DFT results

NiAs-type SnIr (P6_3/mmc), antimony substitutional on iridium, Sb doping level: 16.7% by DFT-PBEsol → mean density of states in a window of roughly ±0.4 eV centred on EF 0.503 states/eV per atom
ordered Hf0.5Ti2.5N2 (P-1), oxygen substitutional on nitrogen (next to 1 Hf and 5 Ti), 1 of 12 replaced by DFT-PBEsol → mean density of states in a window of roughly ±0.4 eV centred on EF 0.552 states/eV per atom
tantalum tungsten carbide Ta5WC6 (C2/m) by mBEEF → mean density of states in a window of roughly ±0.4 eV centred on EF 0.350 states/eV per atom
FePd3 intermetallic (P6_3/mmc), chromium substitutional on iron, 1 of 6 replaced by DFT-PBEsol → mean density of states in a window of roughly ±0.4 eV centred on EF 0.983 states/eV per atom, spin polarization near the Fermi level -11.52 %, total magnetic moment per cell 24.05 Bohr magnetons, maximum spin magnetic moment on a single atom 3.316 Bohr magnetons
Zr3Co2Sn3 intermetallic (P-62m) by DFT (r2SCAN) → mean density of states in a window of roughly ±0.4 eV centred on EF 0.641 states/eV per atom
Ba7Al13 (P-3m1), Sr substituting for Ba (site 2 of 4), 1 in 14 by N12 → mean density of states in a window of roughly ±0.4 eV centred on EF 0.480 states/eV per atom
A15 Mo3Si (Pm-3n) by DFT (LDA) → mean density of states in a window of roughly ±0.4 eV centred on EF 0.486 states/eV per atom
Zr4CN3 (P-1), Cl substituting for C, 1 in 4 by HISS → mean density of states in a window of roughly ±0.4 eV centred on EF 0.253 states/eV per atom